First-principles data

## AlNi3Y4 in Pmm2
DFT (r2SCAN) results
average Bader charge of Y: 1.47 e
average Bader charge of Ni: -1.68 e
average Bader charge of Al: -0.83 e